DFT results

formula	symmetry	experiment	functional	refractive index n	birefringence δ
Rb2WO4	Fddd	-	r²SCAN, of the electrons alone, at long wavelengths	1.554	0.016
Ba$_7$B$_{16}$O$_{31}$	C2	-	r²SCAN, of the electrons alone, at long wavelengths	1.626	0.112
alpha-Ga$_4$GeO$_8$	-	-	r²SCAN, of the electrons alone, at long wavelengths	1.903	0.073
Li$_2$HPO$_4$ (lithium hydrogen phosphate)	Pmn2$_1$	-	r²SCAN, of the electrons alone, at long wavelengths	1.533	0.045
ZnO2	Pa-3	-	r²SCAN, of the electrons alone, at long wavelengths	1.947	0.000
rhombohedral K2Sn2O3	R-3m	-	r²SCAN, of the electrons alone, at long wavelengths	2.151	0.206
Ti$_2$PbSrO$_6$	Pmc2$_1$	Pb0.5Sr0.5TiO3 (alloy): refractive index 2.27 (film, at 532 nm)	r²SCAN, of the electrons alone, at long wavelengths	2.435	0.101
FeBaNaH$_7$	C222$_1$	-	r²SCAN, of the electrons alone, at long wavelengths	1.861	0.014
BaGa$_{12}$O$_{19}$ (barium hexagallate)	P6$_3$mc	-	r²SCAN, of the electrons alone, at long wavelengths	1.984	0.020
PbHfF6	Fm-3m	-	r²SCAN, of the electrons alone, at long wavelengths	1.454	0.000
Ca$_2$H$_2$(CN$_2$)	P-3m1	-	r²SCAN, of the electrons alone, at long wavelengths	1.838	0.297
TlCuS	P4/nmm	-	r²SCAN, of the electrons alone, at long wavelengths	3.563	0.429
ZrCdRbF$_7$	Cmcm	-	r²SCAN, of the electrons alone, at long wavelengths	1.501	0.021
ScPa3N6	R-3	-	r²SCAN, of the electrons alone, at long wavelengths	3.005	0.128
AlNaSiS$_4$	I-4	-	r²SCAN, of the electrons alone, at long wavelengths	1.987	0.014
WNa$_3$N$_3$	Cc	-	r²SCAN, of the electrons alone, at long wavelengths	2.053	0.211